BN (boron nitride) (F4̄3m, cubic), (111)-oriented surface, 18.8 Å thick slab, stepped cut, 5.11 × 5.11 Å surface cell, γ = 60°, N atom 0.18 Å below the topmost atom on one of the two faces / DFT-r2SCAN (remark: may depend on the slab's thickness; the slab has begun to turn into another phase) / Bader charge: -2.25 e / shortest N-B distance: 1.552 Å
MgO (Fm-3m), (210) surface, 15.9 Å slab, with a stepped cut in a cell of 4.20 × 9.38 Å, for the outermost O atom / DFT-r2SCAN / Bader charge: -1.67 e / shortest O-Mg distance: 2.033 Å
TiAl3 (I4/mmm), (101) surface, D022 structure, 17.4 Å slab, with a stepped cut in a cell of 5.06 × 7.40 Å at 73°, for the Al atom 0.75 Å below the outermost atom / DFT-r2SCAN (remark: r2SCAN probably overstates the clean faces' magnetism) / Bader charge: -0.30 e / shortest Al-Al distance: 2.605 Å / atomic magnetic moment: 0.00 μB
NbC (niobium carbide) (Fm3̄m, cubic), (111)-oriented surface, 15.5 Å thick slab, stepped cut, 6.34 × 6.34 Å surface cell, γ = 60°, C atom 2.32 Å below the topmost atom on one of the two faces / DFT-r2SCAN (remark: r2SCAN probably overstates the clean faces' magnetism; may depend on the slab's thickness) / Bader charge: -1.91 e / shortest C-Nb distance: 2.25 Å